First-principles data

Compound; Symmetry; Case; measured; Method; Remark; Result
bare Pt(111); -; "reaction [C5H6O2]H* + HfCl4 → [C5H6O2]HfCl3* + HCl at a full inhibitor layer of acetylacetone (enol) (bound by Hacac → C5H7O2* + ½ H2; 2.4 per nm²), 1.67 nm² cell"; -; rev-vdW-DF2//r2SCAN+rVV10; not checked against measurements; "transition-state energy (relative to the separated reactants) -0.15 eV; activation barrier (from the adsorbed state) 0.67 eV; reaction energy (from the separated reactants to the separated products) -0.11 eV"
amorphous SiO2 with 4.1×10¹⁴ OH/cm²; -; "reaction O-[C4H12NSi]* + TiCl4 → O-TiCl3* + [C4H12NSi]Cl at a full inhibitor layer of bis(dimethylamino)dimethylsilane (bound by SiMe2(NMe2)2 + H* → SiC4H12N* + C2H7N; 2.1 per nm²), at a gas pressure of 10 Pa, in a 1.45 nm² simulation cell"; -; transition-state theory on r2SCAN+rVV10; "not checked against measurements; one patch of a glass that a learned potential made; the slab has a lower form; with estimated vibrations"; "log10 of the net rate per site in s⁻¹, ignoring competing reactions (150 °C) -12.6; log10 of the net rate per site in s⁻¹, ignoring competing reactions (250 °C) -10.3; log10 of the net rate per site in s⁻¹, ignoring competing reactions (350 °C) -8.7"
Mg_Ga-H complex near the a-Al2O3/a-InGaZnO4 interface; -; 2.3 angstroms inside the InGaZnO4 (amorphous) from interface 1; -; r²SCAN; "one site in one model; includes a wider rearrangement of the stack; the same calculation in HSE06 missed its lab check"; transition level above valence band of amorphous InGaZnO4 (+2/0) 0.28 eV
a shorted capacitor of wurtzite Al0.67Sc0.33N (0001) between Ir(111) electrodes; -; 8 cation planes thick, ordered alloy with zigzag chains of the rarer cation, fcc Ir strained to fit the film, abrupt single-domain model; -; TASK on r2SCAN+rVV10 geometries; "the same calculation in r2SCAN+rVV10 missed its lab check; includes any change in the interface's bonding"; change in the electron barrier on polarization switching (pointing away from the electrode minus toward it) -0.46 eV
monoclinic HfO2; P21/c; C on O's site next to interstitial H, on the O site with 4 Hf neighbours at a mean 2.20 Å, net spin 1 μB at charge 0 and 0 μB at charge -1, in a metastable form at charge 0; -; r²SCAN; "one charge is never the lowest (negative U); the host also self-traps holes; from an extrapolated curve; such barriers missed their lab check, and real ones can be far lower"; classical capture barrier from the configuration-coordinate curves (hole capture at charge -1) 0.29 eV
diamond-cubic germanium; Fd-3m; selenium substitutional (Se_Ge); Ge (Fd-3m): defect level above the valence band 0.22 eV (single crystal, for Se, double donor, singly ionised Se+ level, Fermi level spectroscopy); G0W0 from r2SCAN + r2SCAN relaxation energies; "an unsure finite-size correction; a charge may not be stable; spin-orbit coupling matters here, and is left out; not converged with the cell's size; not checked against measurements"; transition level above valence band (+2/+1) 0.30 eV
carbon-doped oxide (SiCOH) with two CH3 for every three Si (amorphous Si27C18O45H54 model); -; reaction Si-O + HF → Si-F + H-O of one molecule with one Si-O bond, single site chosen for low product energy, bond length: 1.64 Å, attacked Si coordination: 3 O + 1 C, leaving O coordination: 2 Si, bond angle at that O: 134°; -; r2SCAN on r2SCAN+rVV10 geometries; "not checked against measurements; the glass is a bond-switching model"; energy of the molecule beside the bond before it reacts (relative to the free gas and the empty glass) -0.28 eV
sinoite (disilicon dinitride oxide); -; zinc-for-silicon substitution (Zn_Si), net magnetization 1 μB (q = -1), 0 μB (q = -2); -; r²SCAN; "from an extrapolated curve; such barriers missed their lab check, and real ones can be far lower"; classical capture barrier from the configuration-coordinate curves (hole capture at charge -2) 0.57 eV
gas-phase dissociative ionization e⁻ + ZrMeF → ZrMe⁺ + F + 2 e⁻; -; -; -; CCSD(T)//ωB97X-D3(BJ); "not checked against measurements; a ground state's spin is unsure"; thermochemical threshold energy at 0 K 12.90 eV
free-standing Hf0.5Zr0.5O2 slab (parent phase: tetragonal P42/nmc, orientation: (110), cation layers: 4); -; indexed on a 3.6 × 3.6 × 5.2 Å cell, Hf and Zr in alternate planes, in-plane lattice relaxed, with areas as cut, bare, held to its symmetry; -; r2SCAN+rVV10; "not checked against measurements; keeps its phase only while its symmetry is held"; "mean cation Bader charge in cation layer 1 (counted from the surface, mean of both faces) 2.59 e; mean cation Bader charge in cation layer 2 (counted from the surface, mean of both faces) 2.66 e"
amorphous indium gallium zinc oxide with an atomic ratio of In:Ga:Zn = 3:1:2; -; O atom (bonded to 1 In, 1 Ga and 1 Zn at 1.85 to 2.08 Å) (the lower in coupling of 2 such), pristine structure from quench run 6; -; r2SCAN with semicore states; "such values missed their lab check; a learned potential made the glass"; quadrupole coupling C_Q of ¹⁷O 3.97 MHz
GaN(0001), with OH on three in four of the top Ga atoms and H2O on the rest, after adsorbing 5.7 HCl per nm²; -; 1.05 nm² cell; -; r2SCAN+rVV10; "a rebuilt layer, which a real surface needn't reach; the polar slab has an unscreened field; the starting surface has a lower form"; "mean Bader charge (added H bonded to 1 N) 0.43 e; mean H-N bond length (added H bonded to 1 N) 1.027 Å"
aqueous cleavage of the Si-Si bond of SiH2(OH)-SiH2BH3⁻ (a cluster model of boron-doped silicon) by F⁻; -; associative attack at 1 molar etchant, with 3 more water molecules included explicitly; -; ωB97M-V/C-PCM//B3LYP-D4; "this method missed its lab check; continuum solvation is poor at so high a charge"; "Gibbs energy barrier at 25 °C (largest rise from the reactants or any minimum reached first) 120.8 kJ/mol; log10 of the Eyring rate per bond in s⁻¹ (25 °C, 1 mol/L of etchant) -8.4"
amorphous InGaZnO4 of low density (5.24 g/cm³); -; "O atom (bonded to 1 In, 1 Ga and 1 Zn; 3.53 Å from the defect) at an O vacancy (charge 0; the missing O was bonded to 1 In and 2 Zn; nearest metals In at 1.7 Å, Zn at 1.7 Å, Zn at 2.9 Å, Ga at 3.1 Å and Ga at 3.3 Å)"; -; r²SCAN; "not checked against measurements; a learned potential made the glass; with the core hole its sign may differ"; "initial-state O 1s binding-energy shift (relative to its element's mean in the defect-free film) -0.06 eV; initial-state O 1s binding-energy shift (relative to the same atom without the defect) -0.12 eV"
hexagonal close-packed ruthenium metal; -; vacancy-assisted diffusion of substitutional indium on ruthenium sites, path: the lowest for long-range travel; -; GGA-PBEsol; "a rival form or path lies close; this method missed its lab check"; "migration volume (positive if pressure raises the barrier) 2.6 Å³; slope of the migration barrier with tensile biaxial strain in the (001) plane -97 meV/%; slope of the migration barrier with tensile strain under uniaxial stress along [100] (minimum over orientations) -73 meV/%; slope of the migration barrier with tensile strain under uniaxial stress along [100] (maximum over orientations) 20 meV/%"
Ni_2 on clean W-terminated WC(0001); -; most stable configuration found, no reaction with the surface; -; RPBE; the same calculation in r2SCAN+rVV10 missed its lab check; "binding energy per atom against isolated adatoms (positive if bound) 0.03 eV; energy to detach one atom as an isolated adatom 0.07 eV; energy per atom relative to the bulk metal -0.01 eV; binding energy per atom against free atoms (positive if bound) 4.14 eV"
Rb3Au7; Cmmm; r2SCAN structure, axes a < c < b; -; r2SCAN + Boltzmann transport with a constant mean free path; not checked against measurements; "transverse orbital magnetoresistance Δρ/ρ (averaged over three axes, with field times mean free path at 100 T nm) 2.3 %; transverse orbital magnetoresistance Δρ/ρ (averaged over three axes, with field times mean free path at 1000 T nm) 61 %; longitudinal orbital magnetoresistance Δρ/ρ (averaged over three axes, with field times mean free path at 100 T nm) 0.86 %; longitudinal orbital magnetoresistance Δρ/ρ (averaged over three axes, with field times mean free path at 1000 T nm) 17 %"
Zn-W codoped zincblende AlN with 6.25% and 2.08% of the cations replaced, respectively; -; fully relaxed Al44Zn3WN48 supercell, one special quasi-random structure; -; r²SCAN; not checked against measurements; energy relative to the wurtzite phase 29.2 meV per formula unit
nickel monosilicide; Pnma; randomly distributed substitutional Ge on Si sites, Si-site fraction 24%, overall site fraction 12.0/100; -; r2SCAN on PBEsol geometries; -; density of states at the Fermi level 0.27 states/(eV atom)
adsorbate-free Cu2O(111); -; ordered monolayer of the thiol C8H18S (R-SH → RS* + H*, R = octyl, H* on a surface anion), surface density 3.23 molecules per nm², 1 in each cell; -; optB88-vdW on rev-vdW-DF2 geometries; "this kind of calculation missed its lab check; such changes were mostly too negative; a non-stoichiometric surface may be more stable; includes a rearrangement of the surface"; change in work function on coating (the step in the vacuum level, with no band bending) -1.30 eV
SiH3OC(CF3)(CHC(CF3)(O))* → SiH2OC(CF3)(CHC(CF3)(O))* + H* on Cu(111); -; -; -; optB88-vdW//rev-vdW-DF2; not checked against measurements; reaction energy (each species adsorbed separately) -0.26 eV
atomic Cl adsorbed on Co/Si-terminated CoSi2(110); -; -; -; RPBE//rev-vdW-DF2; the same calculation in rev-vdW-DF2 missed its lab check; "adsorption energy (negative if bound) -2.90 eV; formation energy (against HCl(g) and H2(g)) -0.70 eV"
gas-phase dissociative ionization e⁻ + Mo(cod)(CO)3 → Mo(cod)(CO)2 + CO⁺ + 2 e⁻; -; cod: 1,5-cyclooctadiene; -; B2GP-PLYP-D3(BJ)//ωB97X-D3(BJ); not checked against measurements; thermochemical threshold energy at 0 K 16.06 eV
H3PO4-aided aqueous reaction of water with the SiCN model cluster Si(CH2SiH3)(OH)2-NHSiH3 that breaks the Si–N bond; -; associative attack at 1 molar etchant, with 3 more water molecules included explicitly; -; PBE0-D3(BJ)/SMD//B3LYP-D4; this method missed its lab check; "Gibbs energy of the reactant complex relative to the separated reactants (25 °C) 16.0 kJ/mol; Gibbs energy of the first transition state relative to the separated reactants (Si-O forms, 25 °C) 43.8 kJ/mol; Gibbs energy of the first intermediate relative to the separated reactants (adduct, 25 °C) 27.4 kJ/mol; Gibbs energy of the second intermediate relative to the separated reactants (adduct, 25 °C) 21.6 kJ/mol; Gibbs energy of the third transition state relative to the separated reactants (Si-N breaks, 25 °C) 25.9 kJ/mol; Gibbs energy of the product complex relative to the separated reactants (25 °C) -36.2 kJ/mol"
MeOH adsorbed on amorphous Si3N4 with 4.3 NH2 and 4.3 NH per nm²; -; intact molecule, surface coverage 0.86 nm^-2; -; r2SCAN+rVV10; "one small patch, and a learned potential made the glass; the surface is metastable, as it has a lower form"; "shortest hydrogen bond (O-H···N, from the adsorbate's H to the acceptor) 1.95 Å; largest change in O-H bond length on adsorption 0.024 Å; largest change in C-H bond length on adsorption 0.008 Å; largest change in C-O bond length on adsorption -0.004 Å"
magnesia; Fm-3m; platinum at an interstitial site (Pt_i); -; G0W0 from r2SCAN + r2SCAN relaxation energies; "a lower state may be missing; the guest may have taken a host atom's site; spin-orbit coupling matters here, and is left out; less sure for a partly filled d or f shell; an unsure finite-size correction; the host's gap may be too narrow; not converged with the cell's size; not checked against measurements"; transition level above valence band (+4/+2) 1.13 eV
amorphous indium gallium zinc oxide with an atomic ratio of In:Ga:Zn = 3:1:1; -; "O atom (bonded to 4 In; 3.17 Å from the defect) at an O vacancy (charge 0; the missing O was bonded to 2 In, 1 Ga and 1 Zn; nearest metals In at 1.4 Å, Ga at 1.7 Å, Zn at 2.5 Å, In at 2.5 Å and In at 3.7 Å)"; -; r²SCAN; "not checked against measurements; a learned potential made the glass; with the core hole its sign may differ"; "initial-state O 1s binding-energy shift (relative to its element's mean in the defect-free film) -0.22 eV; initial-state O 1s binding-energy shift (relative to the same atom without the defect) -0.04 eV"
tantalum mononitride; Fm-3m; under (111)[11-2] shear, all other stress components relaxed; -; GGA-PBEsol; "the same calculation in r2SCAN missed its lab check; in r2SCAN the structure is unstable, or nearly so, even before it's strained; earlier instabilities weren't tested"; ideal shear strength (first peak of the true stress) 10.7 GPa
ZnO (P63mc) with In on 2.78% of the Zn sites (1.2×10²¹ cm⁻³); -; periodic array of neutral dopants, at the undoped r2SCAN lattice, no spin-orbit coupling; -; r²SCAN; not checked against measurements; "band velocity relative to the undoped band's (corrected for the array's band folding, at the Fermi surface) 0.98; spectral weight kept by the unfolded band (at the Fermi surface) 92 %; share of the band on In (at the Fermi surface) 8.4 %; share of the band on the replaced atom before doping (at the Fermi surface) 1.2 %"
NH2/NH3-terminated AlN(0001) (3:1, one adsorbate on each top Al atom); -; Zr atom (bonded to 4 Cl, and to 3 N of the surface) of intact adsorbed ZrCl4, adsorbate coverage of 1.00 per nm²; -; PBEsol ΔSCF on r2SCAN+rVV10 geometries; "not checked against measurements; the slab has an unscreened polarization field; less sure for a transition metal in a compound"; core-level Zr 3d5/2 binding-energy shift (relative to Zr bonded to 4 Cl in gaseous ZrCl4) -3.88 eV
solid LiF; Fm-3m; etch reaction LiF(s) + PMe3(g) → LiF(PMe3)(g); -; RPBE//r2SCAN+rVV10; only r2SCAN+rVV10 has a lab check's verdict; overall reaction energy per atom removed 1.66 eV
amorphous In-Ga-Zn oxide (In:Ga:Zn = 1:1:2); -; Zn atom (bonded to 3 O at 1.89 to 1.95 Å), defect-free, quenched sample 4; -; r²SCAN; "such values missed their lab check; a learned potential made the glass"; "quadrupole coupling C_Q of ⁶⁷Zn 50.4 MHz; field-gradient asymmetry η 0.25"